Ti3NbZn2 in P4/mmm / r2SCAN (remark: without LO-TO splitting) / maximum zone-center phonon frequency (no LO-TO splitting) 256 cm⁻¹